## Hf2TiNbN4 in R-3m
r2SCAN results
magnetic moment per atom: 0.0 μ_B/atom

## CsTlAg2Mn6Te8 in Pmc21
HSE06 results
computed energy band gap: 2.0 eV

## Ta4WPd3Se in #129, compare: mixture
BEEF-vdW against the same mixture relaxed again results
BEEF-vdW decomposition energy ΔEd (compound minus competing-phase mixture): 35 meV per atom

## MgTi3N in #221
r2SCAN results
E_f: -0.8 eV atom⁻¹

## K3NaMg2Si2O8 (101) in #81
r2SCAN+rVV10 results
remark: perhaps lowered by a distortion
surface formation energy: 1.0 J m-2

## BaCu2O2 in I41/amd, temperature: 300, grain: 50
Boltzmann equation in PET-MAD, on a structure that the potential relaxed and DFT didn't results
fractional contribution of the wave-like channel to κph at T = 300 K from the BTE using a machine-learning potential (MLP): 12.82 %
four-phonon scattering fraction for heat-carrying phonons at 300 K (BTE, MLIP): 14.7 %
Λ50 at 300 K (phonon BTE, MLIP): 8.6 nm
κ_lat (a axis, 300 K, MLIP-BTE): 2.80 W/mK
bb component of the lattice thermal conductivity tensor at 300 K (BTE with MLIP force constants): 2.80 W/mK
MLIP-based BTE lattice thermal conductivity along c at 300 K: 1.84 W/mK

## AgSi2P3 in Cmc21
HSEsol results
computed energy band gap: 1.7 eV

## BaSr3Sc2Ga2O10 in #190
r2SCAN results
magnetic moment per atom: 0.0 μ_B/atom

## Ge7Te8 (311) in #225
r2SCAN results
surface formation energy: 0.2 J m-2

## Zn2ZrTiN4 (102) in #7
r2SCAN results
surface formation energy: 1.3 J m-2

## ilmenite-type NiTiO3
r2SCAN results
modulus of elasticity in shear: 92 GPa
elastic modulus: 239 GPa

## Ti2GaB2 in #187, spin-orbit: if heavy
r2SCAN results
electrical resistivity due to phonon scattering at 300 K along the least resistive direction: 14.01 μΩ-cm
electrical resistivity anisotropy ratio (max/min): 3.18
ρph(77 K) from Ziman's formula (r2SCAN, with any SOC correction): 1.91 μΩ-cm
relative increase in electron-phonon resistivity with temperature at 300 K in r²SCAN (spin-orbit correction included, if any): 0.411 % per K
Drude momentum relaxation time of electrons at 300 K in r2SCAN, with any spin-orbit coupling correction included: 17.5 fs
plasma frequency (r2SCAN, with any SOC correction): 3.93 eV

## Li2CdCl4 in #91, temperature: 600, bands: hse06, carriers: electrons, doping: 19
AMSET without the carriers' screening of phonons (r2SCAN's bands fitted to HSE06's, with spin-orbit coupling) results
AMSET electron drift mobility at T = 600 K: 6 cm²/(V s)
AMSET-calculated n-type mobility at 600 K along the axis with the second-highest mobility: 6 cm²/(V s)
ratio of POP to total scattering rate for electrons in the pristine crystal at T = 600 K: 99 %
intrinsic electron–polar-phonon scattering rate at 600 K: 519.2 per ps
AMSET carrier mobility at an n-type doping level of 10¹⁹ cm⁻³ and T = 600 K: 5 cm²/(V s)
electrical conductivity at an electron concentration of 10¹⁹ cm⁻³ and 600 K (AMSET): 9 S/cm

## Sc6ZrN7 in #148
phonons alone in r2SCAN, at 300 K results
electron λ_mfp (300 K, r2SCAN): 20.6 nm

## Li5Be2Si2 in #164
r2SCAN results
E_f: -0.2 eV atom⁻¹

## beta-As2Te3 in #166
HSE06 results
computed energy band gap: 0.5 eV
expt.: As2Te3 (monoclinic, C2/m): band gap = 1.0 eV (0 K)

## Sn5Ge in #68
r2SCAN results
E_f: 0.0 eV atom⁻¹

## AgP2 in P21/c, (100) surface
r2SCAN results
ionization potential: 4.1 eV

## Fe3GaGeTe3 in #164
r2SCAN results
remark: the magnetic order is undecided
site magnetic moment (max.): 2.81 μ_B
μ0M: 0.45 T
absolute spin polarisation at the Fermi level: 28 %
magnetic energy difference ΔE = E_other − EFM (lowest-energy other order): 0.0 meV per magnetic atom

## TmCuMgS3 in #160, temperature: 300
r2SCAN+rVV10 results
κL,c(300 K) from DFT (r2SCAN) + phonon BTE: 3.48 W/mK

## Mn3Al2Si4 in I4/mmm
r2SCAN+rVV10 results
bulk elastic modulus: 194 GPa

## Rb4FeCrO8 in #8
r2SCAN+U results
computed smallest direct gap: 2.22 eV

## BeSiSb2 in #33
r2SCAN results
crystallographic density Dx: 4.75 g/cm3
E_compound − E_competing phases: 46 meV per atom
crystal binding energy relative to isolated atoms: 3.35 eV atom⁻¹

## Cs3Al3OSe5 in #2
r2SCAN results
magnetic moment per atom: 0.0 μ_B/atom

## Zr4BeB3N2 in #160
r2SCAN results
magnetic moment per atom: 0.0 μ_B/atom

## Cu5NiGa2S8 in #119
r2SCAN results
crystallographic density Dx: 4.48 g/cm3
E_compound − E_competing phases: 16 meV per atom
crystal binding energy relative to isolated atoms: 3.86 eV atom⁻¹
density of states at the Fermi energy: 0.60 per eV per atom

## MgGaON in Pca21
HSE06 results
computed energy band gap: 3.4 eV

## Ti2O3 in #15
r2SCAN+U with independent particles and r2SCAN+U's gap, at long wavelengths results
Δn(ω→0) in the IPA: 0.109
long-wavelength refractive index (IPA): 2.62

## Cs2TlSbTe3 in #198
HSE06 results
computed energy band gap: 2.1 eV

## Tl5SrTiVS8 (100) in #4
r2SCAN+rVV10 results
ionization potential: 5.6 eV

## AgCu5O3 in #164, temperature: 600, bands: hse06, carriers: holes, doping: 19
r2SCAN's bands fitted to HSE06's (with spin-orbit coupling) results
electronic band gap used (HSE06 hybrid functional, spin-orbit effects included): 1.69 eV

## CaPb2TeO6 in P-3
r2SCAN results
crystallographic density Dx: 5.83 g/cm3
E_compound − E_competing phases: 260 meV per atom
crystal binding energy relative to isolated atoms: 4.17 eV atom⁻¹
expt.: CaPb2TeO6 (monoclinic): density = 7.888 g/cm³ (X-ray density)